{"formula": "MoSnLi2O6", "sg": "R3, #146", "xc": "PBE", "remark": "doubtful", "conduction-band effective mass [mₑ]": 0.96}
{"formula": "HfZrSiO6", "sg": "P2, #3", "case": "+4.5% [010] uniaxial strain", "xc": "LDA", "conduction-band effective mass [mₑ]": 0.64}
{"formula": "HgPbSSe", "sg": "P3m1, #156", "xc": "mBJ", "conduction-band effective mass [mₑ]": 0.21}
{"formula": "Zr2LaNaO6", "sg": "P4/mmm, #123", "xc": "PBE", "remark": "doubtful", "conduction-band effective mass [mₑ]": 0.63}
{"formula": "Al2GaN3", "sg": "P3m1, #156", "xc": "optB88-vdW", "conduction-band effective mass [mₑ]": 0.29}
{"formula": "germanium selenide", "case": "sheet, biaxially strained in plane by +1.5%", "xc": "PBE", "conduction-band effective mass [mₑ]": 0.22}
{"formula": "boron oxide", "sg": "R-3c, #167", "case": "+3% (0001) biaxial strain, out-of-plane dimension fixed", "xc": "r2SCAN+rVV10", "conduction-band effective mass [mₑ]": 0.62}
{"formula": "2H-silicon carbide", "case": "-1.5% [0001] uniaxial strain, lateral dimensions fixed", "xc": "r²SCAN", "conduction-band effective mass [mₑ]": 0.35, "expt.": "unstrained SiC (phase not stated): electron mass 0.6 m_e"}
{"formula": "lanthanum scandate", "sg": "C2/m, #12", "case": "at 12 gigapascals", "xc": "PBE", "conduction-band effective mass [mₑ]": 1.41}
{"formula": "Ga4Se3S", "sg": "Cm, #8", "xc": "rev-vdW-DF2", "conduction-band effective mass [mₑ]": 0.12}
{"formula": "scandium phosphate", "sg": "I-4, #82", "case": "biaxially strained by +0.8% in the (001) plane", "xc": "r²SCAN", "remark": "doubtful", "conduction-band effective mass [mₑ]": 0.73}
{"formula": "YScO3", "sg": "R-3c, #167", "case": "at 2.5 gigapascals", "xc": "PBE", "conduction-band effective mass [mₑ]": 0.68}
{"formula": "PbHfO3", "sg": "Amm2", "xc": "r²SCAN", "conduction-band effective mass [mₑ]": 0.34}
{"formula": "GeSiC2", "sg": "P-6m2, #187", "case": "+1% [0001] uniaxial strain", "xc": "PBE+D3(BJ)", "conduction-band effective mass [mₑ]": 0.41}
{"formula": "Ti2PbBaO6", "sg": "P4/mmm, #123", "xc": "RPBE", "remark": "doubtful", "conduction-band effective mass [mₑ]": 0.67}
{"formula": "SnHf3O8", "sg": "Cmmm, #65", "xc": "SCAN", "conduction-band effective mass [mₑ]": 0.66}
{"formula": "Al2GaAs3", "sg": "P3m1, #156", "case": "-0.8% [1-100] uniaxial strain", "xc": "MS2", "remark": "doubtful", "conduction-band effective mass [mₑ]": 0.11}
{"formula": "VTa3O10", "sg": "Amm2, #38", "xc": "r²SCAN", "remark": "doubtful", "conduction-band effective mass [mₑ]": 1.51}
{"formula": "TiSnMn2O6", "sg": "R3, #146", "xc": "LDA", "conduction-band effective mass [mₑ]": 1.44}
{"formula": "tungsten trioxide", "sg": "Cmcm, #63", "case": "-2% [100] uniaxial strain", "xc": "PBE", "conduction-band effective mass [mₑ]": 0.37, "expt.": "unstrained WO3 (P21/c): electron mass 0.9 m_e (298 K, approximate value)"}
{"formula": "W2S3Se", "case": "sheet, biaxially strained in plane by +2%", "xc": "GFN1-xTB (tight binding)", "conduction-band effective mass [mₑ]": 0.38}
{"formula": "Ba4Hf2ZrTiO12", "sg": "I4mm", "case": "-1.5% uniaxial strain along [100]", "xc": "revPBE", "conduction-band effective mass [mₑ]": 0.75}
{"formula": "SnMg4SiO8", "sg": "F-43m, #216", "case": "biaxially strained by +3% in the (001) plane", "xc": "r²SCAN", "conduction-band effective mass [mₑ]": 0.34}
{"formula": "ScInN2", "sg": "P3m1, #156", "xc": "MS2", "conduction-band effective mass [mₑ]": 0.19}